Simulation summary

crystal; symmetry; system; functional; result
half-Heusler TiFeSb (110); -; 8.3 Å thick; BLYP; "density of states within about 0.2 eV of the Fermi level 0.755 states/eV per atom; spin polarisation near the Fermi level -40.08 %; largest spin moment on one atom 1.841 μB"
orthorhombic CoNiGeSi; Pmc21; -; RPBE; density of states within about 0.2 eV of the Fermi level 0.331 states/eV per atom